Calculated properties

Within TM, a neutral C interstitial defect (C$_{i}$) in tetragonal SnYMg$_2$N (space group P4/mmm) (30-atom cell) is found to have a DOS near E$_F$ (about ±0.4 eV) of 0.118 states/eV per atom. Within r2SCAN, BaGa2Si2 (space group Cmcm) is found to have a DOS near E$_F$ (about ±0.4 eV) of 0.156 states/eV per atom.